Ge3Pb5 (Fmm2)
functional: SevenNet-l3i5 (machine-learned potential)
remark: doubtful: it relaxed to a cell whose proportions differ from the given one's by over 8%
formation energy: 0.2 eV/atom

(11-20)-oriented Ag1 Al3 Cu3 surface (R3m), 5.5 Å thick layer
functional: HSE06 hybrid DFT
calculated band gap: 0.0 eV